Simulation summary

| Compound | System | Functional | Remark | ΔE_tot w.r.t. the rutile-type phase [meV per formula unit] |
|---|---|---|---|---|
| anatase TiO2 with 1 La for Ti and 1 Ta for Ti in 16 formula units | lowest arrangement found, stress-free | r²SCAN+rVV10 | this method missed its lab check; the rutile cell is partly reconstructed; the rutile cell can't hold a distortion that may lower it; these methods wrongly put other TiO2 phases below rutile | 0.8 |